At the HSE06 on r2SCAN geometries level, an O atom (bonded to 3 Ga; 3.74 Å from the defect) at an O vacancy with one H 3.0 Å away (charge -1; as H on metal; the missing O was bonded to 3 Ga; the metals nearest to the vacant site are Ga at 1.5 Å, Ga at 1.8 Å, Ga at 2.3 Å, Ga at 3.2 Å and Ga at 3.5 Å) in amorphous Ga2O3 (a-Ga2O3) (remark: such values missed their lab check; a learned potential made the glass; metals trap two of the electrons) shows a ¹⁷O quadrupolar coupling constant C_Q of 5.21 MHz. At the r2SCAN with half a core hole level, an O atom (neighbours In at 2.08 Å (which has 5 O), In at 2.12 Å (5 O), In at 2.12 Å (5 O); 2.68 Å from the defect) at an O vacancy (charge +2; the missing O was bonded to 3 In; nearest metals In at 2.4 Å, In at 2.6 Å, In at 2.8 Å, In at 2.8 Å and Ga at 2.9 Å) in amorphous In-Ga oxide (In:Ga = 3:1) (remark: such values missed their lab check; a learned potential made the glass) shows a shift in the O K-edge absorption threshold with respect to the same atom without the defect of -0.49 eV and an O K-edge XANES centroid shift (same atom, with defect minus without) of -0.25 eV.